First-principles data

Crystal, Symmetry, Case, Functional, Electron-phonon mass enhancement parameter λ
ZrGe2, Cmcm, -, linear response in r2SCAN, 0.29
La4CoBi2, I4/mmm, -, linear response in r2SCAN, 0.64
Sc2CoAl4Si2, I4/mmm, -, linear response in r2SCAN, 0.16
Ni3As2, Ibam, -, linear response in r2SCAN, 0.38
Sc₃SbSe₂, No. 15, -, linear response in r2SCAN, 0.48
Co₂KP₂, No. 139, -, linear response in PBEsol, 0.20
Ti₅ON₄, No. 71, -, linear response in PBEsol, 1.00
Al₃Sc₄Li, No. 166, -, linear response in r2SCAN, 0.25
PdAs₃, No. 204, -, linear response in r2SCAN, 0.67
Al₂Ni₃Ti, No. 164, spin-orbit: if heavy, linear response in r2SCAN, 0.18
GaNi₂Mg₃, No. 227, -, linear response in r2SCAN, 0.19
AlTiN2, R-3m, -, linear response in r2SCAN, 0.49
Zr6CoAs2, P-62m, -, linear response in r2SCAN, 0.52
Sn₃Se₄, No. 166, -, linear response in PBEsol, 0.602
Er2Sc3S6, C2/m, -, linear response in r2SCAN, 0.39
RuV₂N, No. 194, -, linear response in r2SCAN, 0.50
In₂HgCa, No. 139, -, linear response in r2SCAN, 0.67
Zr9TiIn2, P4/mmm, -, linear response in PBEsol, 0.70
Ni₆CaSi₄, No. 187, -, linear response in r2SCAN, 0.27
MgSc₃O, No. 221, -, linear response in r2SCAN, 0.21
Sc2N, Fd-3m, spin-orbit: if heavy, linear response in r2SCAN, 0.36
InRuSc₂, No. 225, spin-orbit: if heavy, linear response in r2SCAN, 0.34
RuNi₃Si₂, No. 11, spin-orbit: if heavy, linear response in r2SCAN, 0.33
YZr3N4, Pm-3m, -, linear response in PBEsol, 0.59
Cd₄BaGe₂, No. 65, -, linear response in r2SCAN, 0.41
EuGe2-type SrGe₂, -, -, linear response in r2SCAN, 0.15
Ga₃Cu, No. 71, -, linear response in r2SCAN, 0.62
Cu₃SrAs₂, No. 12, -, linear response in r2SCAN, 0.43
RuGa12, Im-3m, -, linear response in r2SCAN, 0.43
Ti₂BN, No. 63, -, linear response in r2SCAN, 0.37
In₄AgBa, No. 63, -, linear response in r2SCAN, 0.60
GaIn₂, No. 140, -, linear response in r2SCAN, 1.49